[PBEsol ΔSCF on r2SCAN+rVV10 geometries] p(2×2)-O/Ir(111) (0.25 ML, fcc hollow), Ti atom (bonded to 4 O, and to O of the surface) of intact adsorbed Ti(OMe)4, surface concentration Γ = 0.98 nm⁻² (remark: its lab check passed, but had no case like this; its calibration, in a metal, may not carry over; a bond of the surface opens; less sure for a transition metal in a compound): binding energy of the Ti 2p3/2 photoemission line (zero at the Fermi level, calibrated using one measured line) = 455.64 eV
[r²SCAN] TaSi2 [P6_222, #180], vacancy-mediated migration of Fe, substitutional on the Ta site, paired with V_Ta: Bader charge on Fe in the most stable configuration = 0.14 e, μ(Fe) in the lowest-energy state = 1.76 μB, relaxation volume Ω_rel of the lowest-energy state = -11.4 Å^3, d_min(Fe-Si) in the lowest-energy configuration = 2.51 Å, d_min(Fe-Ta) in the lowest-energy configuration = 3.20 Å
[PBEsol ΔSCF on HSE06+D3(BJ) geometries] a-HfO2/ML-WSe2, added Cl atom (bonded to 2 Hf at 2.47 to 2.64 Å with an angle of 92°; 0.9 Å into the amorphous HfO2 from the interface) at an O dangling bond (backed by two Hf) with Cl in place of the O (charge 0; 0.9 Å into the amorphous HfO2 from the interface) in a stack (remark: atoms' shifts narrowly missed their lab check; one small model of the interface): Cl 2p3/2 core binding energy relative to E_V of monolayer WSe2, with one-line calibration to experiment = 198.40 eV
[LAK on r2SCAN geometries] amorphous multicomponent oxide with In, Ga and Zn cations in a mole ratio of 3:1:1, O atom (bonded to 1 In and 2 Zn; 2.89 Å from the defect) at interstitial H (charge -1; as H on metal; nearest metals In at 1.8 Å, In at 2.0 Å, Ga at 3.2 Å, Zn at 3.3 Å and Ga at 3.5 Å) (remark: such values missed their lab check; a learned potential made the glass; usually not the lowest form at this charge): NQCC C_Q for ¹⁷O = 4.57 MHz
[HSE06] Hf on Mo's site beside an adatom of H in free-standing monolayer 2H-MoSe2 (remark: the same atoms are lower as another defect; such sites, shapes and spins missed their lab check): nearest-neighbour H–Se distance in charge state -1 = 1.59 Å, Bader charge of H for the defect in charge state -1 = -0.08 e
[HISS] m-ZrO2, N on the O site, 3-fold Zr-coordinated O site, mean distance 2.09 Å, total magnetic moment 1 μB for q = +4 and 0 μB for q = +3, metastable configuration for q = +3 (remark: it has rearranged away from the named sites; one charge is never the lowest (negative U)): ΔQ (+4/+3) = 2.84 amu^½ Å, largest single-atom relaxation between charge states +4 and +3 = 0.33 Å
[r²SCAN] diamond cubic Si, complex of substitutional C and substitutional C, net spin moment: 0 μB for charge 0, 1 μB for charge -1 (remark: the spin is unsure; may be a broken-symmetry spin state; the pair isn't bound at some charges): ΔQ (0/-1) = 0.66 amu^½ Å, largest single-atom relaxation between charge states 0 and -1 = 0.07 Å
[PBEsol] Ru diffusion along the Σ5 (001) twist grain boundary in fcc Rh (remark: the same calculation in r2SCAN missed its lab check; may depend on the cell's width): activation enthalpy of diffusion in the [310] direction, including any defect formation enthalpy = 2.41 eV
[harmonic transition-state theory on optB88-vdW//rev-vdW-DF2] elementary step AlCl2I* → AlCl2* + I* on the Al/Cu-terminated θ-CuAl2(101) surface (remark: the same calculation in rev-vdW-DF2 missed its lab check on barriers): log₁₀ of the forward rate constant k_f (s⁻¹) at 200 °C = 11.2, log₁₀ of the forward rate constant k_f (s⁻¹) at 300 °C = 11.4, log₁₀ of the forward rate constant k_f (s⁻¹) at 400 °C = 11.6, lg(k_rev/s⁻¹) at 300 °C, site-normalised, unit coverages = 10.2, log10 of the reactive sticking coefficient at 300 °C = 0.0
[r2SCAN+rVV10] ferroelectric Pca2_1 Hf0.5Zr0.5O2(001) film sandwiched between Mo(110) electrodes under short-circuit conditions, 8 cation planes thick, ordered alloy, bcc Mo strained to fit the film, abrupt single-domain model, polarization counted from cubic fluorite, polarized from bottom to top, with one O vacancy between cation planes 7 and 8 from the bottom, on a site that is threefold in the bulk, one per 79 Å², neutral cell, planes counted from the interface that the polarization points away from (remark: not checked against measurements): out-of-plane polar displacement of cations relative to anions in cation layer 2 = 0.26 Å, out-of-plane polar displacement of cations relative to anions in cation layer 3 = 0.28 Å, out-of-plane polar displacement of cations relative to anions in cation layer 4 = 0.28 Å, out-of-plane polar displacement of cations relative to anions in cation layer 5 = 0.28 Å, out-of-plane polar displacement of cations relative to anions in cation layer 6 = 0.29 Å, out-of-plane polar displacement of cations relative to anions in cation layer 7 = 0.28 Å
[LAK ΔSCF on r2SCAN geometries] amorphous In-Ga-Zn oxide (In:Ga:Zn = 2:3:1), Ga atom (neighbours O at 1.80, 1.87, 1.87 and 1.91 Å; nearest metal Ga at 3.13 Å), defect-free, quenched sample 4 (remark: not checked against measurements; a learned potential made the glass): Ga 2p XPS binding energy shift vs. the mean over Ga atoms in the defect-free film = 0.37 eV
[r2SCAN+rVV10] a free-standing (100) film of 6 cation layers cut from antipolar orthorhombic (Pbca) Hf0.5Zr0.5O2, indexed on a 10.0 × 5.2 × 5.1 Å cell, Hf and Zr in alternate planes, with 3 H2O taken up on each face per 27 Å² cell (remark: not checked against measurements): ⟨M–O⟩ bond length of 4-coordinated surface O atoms = 2.17 Å, Bader partial charge averaged over surface oxygen atoms bridging 4 cations = -1.34 e, average bond length of surface OH bonded to 1 metal atom = 2.02 Å, average q_Bader of surface OH bound to 1 cation = -0.66 e, average metal–OH bond length of surface μ_2-OH = 2.15 Å, ⟨q_Bader⟩ of μ_2-OH at the surface = -0.68 e
[r²SCAN] NbSi2 [P6_222, #180], vacancy-mediated migration of Ir, substitutional on the Si site, paired with V_Si (remark: not checked against measurements): solute–vacancy binding energy (positive = attractive) = 0.86 eV
[ωB97X-V] product complex of the gas-phase ligand exchange Mo(N(CH3)2)4 + AlCl3 → Mo(N(CH3)2)3Cl + Al(N(CH3)2)Cl2, 2S+1 = 1 (remark: spin-contaminated): N–Al bond length (additional bond between the reactants) = 1.90 Å, Mayer bond order of the additional N–Al bond between the two reactants = 0.70, net Hirshfeld charge on the first reactant moiety = 0.36 e, magnitude of the fragment spin population of reactant 1 = 0.01
[PBEsol on rescaled r2SCAN geometries] Co [Fm-3m], Ti-N pair (Ti on Co's site and interstitial N), 108-site supercell, 3.08 Å apart, sharing 3 host neighbours, N beside 6 Co (remark: not checked against measurements): binding energy (positive for attraction) = 0.086 eV
[PBE0-D3(BJ)//ωB97X-D3(BJ)] the gas-phase silylation WO2Cl2 + SiHCl3 → WO2(SiCl3)Cl + HCl (remark: not checked against measurements): H(TS) − H(separated reactants) at 298 K on the singlet (S = 0) surface = 162.7 kJ mol⁻¹